Computed values

Ni2TaSi2 [I4/mmm] | HSE12s | D(E) averaged from about 0.2 eV below to about 0.2 eV above EF: 0.240 states/eV per atom
Ta7Cr [Cmmm] | DFT-PBEsol | lowest optical phonon frequency at Γ (imaginary shown as negative): 90.71 cm-1
CaLaMg4 [Immm] | DFT-HSE06 | theoretical bandgap: 0.00 eV
PbSnMg6NF [F-43m] | revTPSS | E_f: -0.73 eV/atom